{"compound": "Mo₂Re intermetallic", "space_group": "I4/mmm", "method": "DFT (r2SCAN)", "theoretical density [g/cm^3]": 13.63, "E_coh [eV per atom]": 6.22, "DOS at EF [per eV per atom]": 0.816}
{"compound": "strontium indium iodide (SrInI)", "space_group": "P-3m1", "method": "r2SCAN+rVV10", "enthalpy of formation [eV per atom]": -1.19}
{"compound": "rhombohedral cesium germanium bromide", "space_group": "R3m", "method": "evGW0", "computed band gap Eg [eV]": 2.15}
{"compound": "barium zinc silicide (BaZn₂Si₂)", "space_group": "I4/mmm", "method": "DFT (r2SCAN)", "enthalpy of formation [eV per atom]": -0.35}
{"compound": "cubic cesium antimonide", "method": "DD-r2SCANH with spin-orbit coupling", "excess of the smallest direct bandgap over the fundamental bandgap at the DD-r2SCANH level [eV]": 0.14}
{"compound": "calcium lead oxide (CaPb₂O₃)", "space_group": "I4/mmm", "method": "DFT (r2SCAN)", "magnetization M [μB per atom]": 0.00}
{"compound": "AuBi₂ intermetallic", "space_group": "Pa-3", "method": "linear response in PBEsol", "λe-ph": 0.76}
{"compound": "lithium manganese copper arsenide (Li₃MnCuAs₂)", "space_group": "Pmm2", "method": "hybrid DFT (HSE06)", "computed Eg (direct) [eV]": 1.83}
{"compound": "LiIO₂F₂", "space_group": "P2₁", "method": "hybrid DFT (HSE06)", "computed band gap Eg [eV]": 5.98}
{"compound": "Cd(OH)2", "space_group": "P-3m1", "method": "r2SCAN+rVV10", "theoretical density [g/cm^3]": 5.02, "decomposition energy (negative if stable) [meV per atom]": -20, "measured": "density 4.79 g/cm³ (given as specific gravity)"}
{"compound": "PtSbTe", "space_group": "P2₁3", "method": "r2SCAN+rVV10", "magnetization M [μB per atom]": 0.00}
{"compound": "Zn5Sb2Br4", "space_group": "I-4", "method": "r2SCAN+rVV10", "volume per atom [A^3/atom]": 27.9}
{"compound": "magnesium iridium boride (MgIr₃B₄)", "space_group": "P6₃/m", "method": "r2SCAN+rVV10", "signed spin polarisation of the current (majority +, minority −) [%]": 0.0, "root-mean-square Fermi speed ⟨v_F²⟩^(1/2) [10⁵ m/s]": 3.56, "minimum plasma energy ħω_p over all directions [eV]": 2.11, "ρλ figure of merit [10⁻¹⁶ Ω m²]": 22.0, "ρλ along the best axis [10⁻¹⁶ Ω m²]": 12.0, "resistivity × electron MFP, worst axis [10⁻¹⁶ Ω m²]": 37.7}
{"compound": "rubidium beryllium titanium oxide (Rb₂BeTiO₄)", "space_group": "Cc", "method": "hybrid DFT (HSE06)", "computed Eg (direct) [eV]": 5.97}
{"compound": "sodium barium tin sulfide (Na₂BaSnS₄)", "space_group": "I-42d", "method": "DFT (r2SCAN)", "volume per atom [A^3/atom]": 25.7}
{"compound": "Ti2Mo3S10", "space_group": "P3m1", "method": "DFT (r2SCAN)", "magnetization M [μB per atom]": 0.00}
{"compound": "tetragonal PbTiO3", "space_group": "P4mm", "method": "r2SCAN+rVV10", "static dielectric constant κ": 69.5, "measured": "static permittivity 210 (298 K)"}
{"compound": "thallium tantalum oxide (TlTaO₃)", "space_group": "Pm-3m", "method": "DFT (r2SCAN)", "modulus of rigidity [GPa]": 117, "modulus of elasticity in tension [GPa]": 296}
{"compound": "SrPbO₃ (strontium plumbate)", "space_group": "R3c", "method": "DFT (r2SCAN)", "remark": "without LO-TO splitting", "maximum zone-center phonon frequency (no LO-TO splitting) [cm⁻¹]": 616}
{"compound": "AlB2-type ThAl₂", "method": "DFT (r2SCAN)", "ρ(300 K) for 8 nm × 8 nm wire from r2SCAN [micro-ohm cm]": 72.0}
{"compound": "BaPbSn2", "space_group": "R-3m", "method": "DFT (r2SCAN)", "photon-energy span of the hyperbolic band [eV]": 0.00, "C*ab": 3, "CIE 1976 lightness (L*)": 82, "CIELAB red–green component": 1, "colour coordinate b*": 3, "minimum plasma frequency over polarization directions [eV]": 2.90}
{"compound": "HfZr3Fe8", "space_group": "R3m", "method": "DFT (r2SCAN)", "root-mean-square Fermi speed ⟨v_F²⟩^(1/2) [10⁵ m/s]": 3.31, "squared plasma energy (ħω_p)² of the majority spin channel less that of the minority channel [eV²]": -0.1}
{"compound": "lutetium iron nitride (Lu₂FeN₃)", "space_group": "Immm", "method": "r2SCANh", "r2SCANh band gap [eV]": 1.56, "difference between the direct and fundamental band gaps (r2SCANh) [eV]": 0.02}
{"compound": "palladium platinum sulfide (PdPt₃S₄)", "space_group": "Cmmm", "method": "DFT (r2SCAN)", "enthalpy of formation [eV per atom]": -0.53}
{"compound": "Mg₆SiN₂Se", "space_group": "P4/mmm", "method": "hybrid DFT (HSE06)", "volume per atom [A^3/atom]": 15.1}
{"compound": "scheelite-type SrZnF₄", "system": "temperature: 300", "method": "Boltzmann equation in r2SCAN", "lattice thermal conductivity (κxx + κyy + κzz)/3 at room temperature in r2SCAN [W/m-K]": 1.86, "minimum principal component of κph(300 K) from the BTE at the r²SCAN level [W/m-K]": 1.66, "r2SCAN Boltzmann-transport lattice thermal conductivity anisotropy (highest/lowest direction) at room temperature": 1.18, "average phonon linewidth-to-frequency ratio at room temperature from the Boltzmann transport equation with r2SCAN [%]": 5.4, "off-diagonal share of the lattice thermal conductivity at room temperature from r2SCAN Boltzmann transport [%]": 24}
{"compound": "K₂SnO₃ (potassium stannate)", "space_group": "Cmc2₁", "method": "DFT (r2SCAN)", "static dielectric constant κ": 8.1}
{"compound": "SiH₂", "space_group": "Cmcm", "method": "r2SCAN with spin-orbit coupling", "r2SCAN+SOC band gap [eV]": 3.37}
{"compound": "ordered CaAl₂Te₀.₅Se₃.₅", "space_group": "Pm", "method": "DFT (r2SCAN)", "enthalpy of formation [eV per atom]": -1.33}
{"compound": "HgAl2S4", "space_group": "I-4", "method": "DFT (r2SCAN)", "CBM effective mass [mₑ]": 0.29}
{"compound": "Na₃TeCl", "space_group": "Pm-3m", "method": "r2SCAN+rVV10", "enthalpy of formation [eV per atom]": -1.39}
{"compound": "orthorhombic silicon disulfide", "method": "r2SCAN+rVV10 with independent particles and HSE06's gap", "high-frequency dielectric constant ε∞ in the independent-particle approximation": 4.30, "Abbe value": 27.3, "variation of the optical absorption onset with polarisation [eV]": 0.35, "maximum theoretical power conversion efficiency (PCE) of a solar absorber layer 500 nm thick [%]": 0.0, "α at λ = 589 nm [per μm]": 0.00}